Computed values

r²SCAN+rVV10 run on GeSe in Cmcm finished: heat of formation = -0.2 eV per atom; vs measured: GeSe (Pnma): formation enthalpy -50.3 kJ/mol (298.15 K)
r2SCAN meta-GGA run on NiCu3O6 in P-3m1 finished: theoretical density = 4.98 g/cm³, E_coh per atom = 3.97 eV per atom, total DOS at the Fermi energy = 0.334 per eV per atom
r2SCAN meta-GGA run on ordered ScSe0.5S0.5 in R-3m finished: shear modulus G = 51 GPa, Young's modulus E = 130 GPa
HSE06+D3 run on Cd5OHS4Cl in P21/m finished: total magnetic moment per atom = 0.0 μB/atom
r2SCAN meta-GGA run on ordered Mg0.5Zn0.5S in Pna21 finished: heat of formation = -1.3 eV per atom
r2SCAN meta-GGA run on Ho2ZrRu2Si3 in Cmcm finished: bulk elastic modulus = 132 GPa
r²SCAN+rVV10 run on V2HgO6 in C2/m finished: shear modulus G = 37 GPa, Young's modulus E = 98 GPa
r2SCAN meta-GGA run on RbTaF6 in R-3, (11-20) surface finished: ionization energy = 10.1 eV
r²SCAN+rVV10 run on Ba2PtH4 in I4/mmm, (102) surface finished: specific surface energy = 0.6 J/m2
r²SCAN+rVV10 run on BaB2Se6 in Cmce finished: theoretical density = 4.70 g/cm³, energy relative to the most stable decomposition products = 6 meV/atom, E_coh per atom = 4.13 eV per atom
r2SCAN meta-GGA run on FeMnTaScSi2 in Pmc21 finished: theoretical density = 7.41 g/cm³, energy relative to the most stable decomposition products = 20 meV/atom, E_coh per atom = 5.45 eV per atom, total DOS at the Fermi energy = 0.45 per eV per atom
r2SCAN meta-GGA run on Ca12Sb3(BO3)4As in P63/mmc finished: total magnetic moment per atom = 0.0 μB/atom
r2SCAN meta-GGA run on ordered Hf2.5Zr0.5S4 in Pm finished: shear modulus G = 69 GPa, Young's modulus E = 170 GPa
r2SCAN meta-GGA run on Tl4Zr2Sc2C3 in P-3m1, (0001) surface finished: specific surface energy = 0.2 J/m2
r2SCAN meta-GGA run on Hf3NbSi6As2 in C2/m finished: heat of formation = -0.6 eV per atom
r2SCAN meta-GGA run on Hf6Sc9KCs2N18 in P-31m finished: heat of formation = -1.8 eV per atom
a search for surface states (r²SCAN) run on ordered ZnTe0.5S0.5 in Cm (remark: may differ on a face or cut of like energy) finished: computed energy depth to which empty surface states extend into the bandgap = 0.00 eV, computed band gap narrowing due to occupied surface states = 0.00 eV, computed energy range of the band gap covered by surface states = 0.00 eV
r2SCAN meta-GGA run on Fe2SiB2 in Cmmm, (131) surface finished: specific surface energy = 1.6 J/m2
r2SCAN meta-GGA run on GaMo2B2 in Cmmm, neutral vacancy on the Ga sublattice, Ga-rich chemical potentials finished: energy of formation = 1.1 eV
r²SCAN+rVV10 run on GaKSe2 in C2/c, (001) surface finished: ionization energy = 5.2 eV
HSE06 hybrid DFT run on TiV4MoO9 in P-1 finished: heat of formation = -2.6 eV per atom
r²SCAN+U run on TlNi2GeO7As in R-3 finished: bulk elastic modulus = 72 GPa
r2SCAN meta-GGA run on RhBO3 in Pnma finished: heat of formation = -1.7 eV per atom
r²SCAN+rVV10 run on CaPtTeO6 in P312 finished: shear modulus G = 57 GPa, Young's modulus E = 148 GPa
r2SCAN meta-GGA run on GaMoB in Cmcm, (170) surface finished: specific surface energy = 1.8 J/m2
r²SCANh run on MgCu2SiSe3S in Cm finished: computed band gap = 2.2 eV
HSE06 hybrid DFT run on Hf15LaCa15AsO48 in P1 finished: computed band gap = 4.3 eV
rev-vdW-DF2 run on NaSb4I12Br7Cl24 in P1 (remark: with spin-orbit coupling) finished: energy relative to the most stable decomposition products = 41 meV/atom
r2SCAN meta-GGA run on AlTa2Ti2C3 in P63/mmc, (10-10) surface finished: specific surface energy = 2.2 J/m2
r²SCAN+rVV10 run on CoInTe2 in C2 finished: maximum local magnetic moment = 1.82 μB, magnetisation μ_0M = 0.00 T, energy by which FM order is favored over the best competing order = -12 meV per magnetic atom
r2SCAN meta-GGA run on TaAlPbSrO6 in F-43m finished: theoretical density = 8.32 g/cm³, energy relative to the most stable decomposition products = 23 meV/atom, E_coh per atom = 6.22 eV per atom
RPBE run on Cu2Pt19Ir3Si12 in P-42m, (113) surface finished: E_ad of C using RPBE = 3.14 eV